Calculated properties

Calculations on fluorite-type scandium dihydride in Fm-3m with r2SCAN yield a G-modulus of 73.3 GPa, a modulus of elasticity in tension of 177 GPa, a Poisson coefficient of 0.21, a ρ of 2.89 g cm⁻³, a bulk modulus B of 101 GPa and a universal anisotropy index A^U of 0.20. Measurements on it find a density of 2.851 g/cm³ (X-ray) and a bulk modulus of 114 GPa. With r2SCAN, we obtain for monoclinic Sr₂Ge₂Si in C2/m a reflectance at a wavelength of 450 nm of 42 %, a reflectance at a wavelength of 550 nm of 39 %, a reflectance at a wavelength of 633 nm of 39 % and a reflectance at a wavelength of 650 nm of 39 %. With r2SCAN+U, we obtain for monoclinic URb₂Cl₅F in Cm an electron effective mass along a direction 19° from [100] of 18 mₑ, an electron mass parallel to the b-axis of 22 mₑ and an electron effective mass along a direction 19° from the reciprocal axis c* of 30 mₑ. Calculations on orthorhombic Ba₆Ir₂In intermetallic in Immm with r2SCAN yield a calculated band gap E_g of 0.00 eV. With r2SCAN, we obtain for Tb3NiGe2 in Pnma an elastic stiffness C11 of 151 GPa, an elastic stiffness C12 of 55.7 GPa, an elastic stiffness C13 of 52.0 GPa, an elastic stiffness C22 of 144 GPa, an elastic stiffness C23 of 63.8 GPa and an elastic stiffness C33 of 104 GPa. Calculations on triclinic C₅H₉N₂NaO₆ in P-1 with r2SCAN+rVV10 yield an atomic volume of 9.3 Å^3/atom. With r2SCAN, we obtain for TmPdZn in Pnma a mean Bader basin volume V_Bader of Tm of 15.6 Å³, a mean Bader basin volume V_Bader of Pd of 23.8 Å³ and a mean Bader basin volume V_Bader of Zn of 16.4 Å³. Calculations on monoclinic molybdenum aluminum germanide (Mo₃Al₂Ge₄) in C2 with r2SCAN yield an atomic volume of 14.9 Å^3/atom.